Calculated properties

At the LDA on rescaled PBEsol geometries level, the [010] step on the (100) surface of elemental rhodium in Fm-3m, cubic (no reconstruction, monolayer-high, from the (401) vicinal surface with 7.5 Å wide terraces) (remark: the same calculation in r2SCAN+rVV10 missed its lab check) shows a step formation energy per period of 496 meV and a step formation energy per length of 132.2 meV/Å.